Q: What does LC-ωPBE-D3(BJ)/SMD//B3LYP-D4 give for the aqueous cleavage of the Si-H bond of Si-H on the dimer of a nine-atom cage cut from Si(100) and capped with H (a cluster model of silicon) by F⁻ (3 further explicit waters, etchant at 1 mol/L, associative path) (remark: this method missed its lab check)?
A: The G_rel of the reactant complex (RC) at 25 °C, with the infinitely separated reactants set to zero is 34.7 kJ/mol, the ΔG_TS1 relative to the sum of the isolated reactants (Si–F bond making, T = 25 °C) is 79.1 kJ/mol, the relative Gibbs energy of the intermediate adduct (25 °C, separated reactants taken as zero) is 64.9 kJ/mol and the free energy of the second transition state (Si–H bond breaking and hydrogen transfer) with respect to the isolated reactants at 25 °C is 147.2 kJ/mol.

Task: estimate the DD-PBE0 on HSE06 geometries result for the Ca_Ga defect in GaN (gallium nitride) (charge +1, spin 1, about Cs symmetry, nucleus: Ga with 4 N at 1.93 to 1.95 Å, 4.68 Å from the atom with the most spin, mean of 2 alike).
Answer: local spin population from Voronoi analysis 0.003 electrons

Q: What does HSE06 give for the (Mg_Si–S_O) defect complex in α-quartz silica (P3221) (charge +1, spin 1/2, about C1 symmetry, nucleus: O with 2 Si at 1.61 to 1.64 Å, 3.01 Å from the atom with the most spin) (remark: this charge is never the stable one)?
A: The ¹⁷O principal hyperfine coupling constant (smallest in magnitude) is -11.8 MHz, the ¹⁷O HFC principal value Aii (second largest in magnitude) is -11.9 MHz, the ¹⁷O principal hyperfine coupling constant (largest in magnitude) is -18.4 MHz and the A_iso^core(¹⁷O) is 1.26 MHz.

Task: estimate the HSE06 result for C on O's site next to a vacancy of O in β-Ga2O3 (C2/m) (on the O site with 3 Ga neighbours at a mean 1.91 Å and the O site with 4 Ga neighbours at a mean 2.01 Å, net spin 0 μB at charge +2 and 1 μB at charge +1, in a metastable form at charge +2) (remark: one charge is never the lowest (negative U)).
Answer: trap level Et − Ev (+1/+2) 1.79 eV and trap depth Ec − Et (+1/+2) 2.41 eV